Simulation summary

LDA on r2SCAN+rVV10 geometries run on a free-standing (010) film of 6 cation layers cut from polar orthorhombic (Pca21) Hf0.5Zr0.5O2, polar axis c, Hf and Zr in alternate planes, with 4 H2O taken up on each face per 27 Å² cell (remark: the same calculation in r2SCAN+rVV10 missed its lab check; the bare film is only metastable) finished: mean H2O uptake energy per molecule, relative to the adsorbate-free film (negative if downhill) = -1.595 eV
r2SCAN on r2SCAN+rVV10 geometries run on free-standing ZrO2 slab (parent phase: non-polar orthorhombic Pbcn, orientation: (010), cation layers: 6), indexed with a = 5.0 Å, b = 5.6 Å, c = 5.2 Å, coverage of 1 H2O per 26 Å² on each surface (remark: the same calculation in r2SCAN+rVV10 missed its lab check; the Pbcn crystal isn't quite a minimum; the bare film is only metastable; it may have no barrier to the lower form; only metastable) finished: mean H2O uptake energy per molecule, relative to the adsorbate-free film (negative if downhill) = -3.276 eV